We ran v2-sregTM on the PtPdGe (11-20) surface (P3m1, no. 156) (6.1 Å film) and found that its work function is 4.81 eV.

We ran DFT-HSE06 on the Mo10Ta (110) surface (C2/m, no. 12) (12.4 Å film) and found that its work function is 3.91 eV.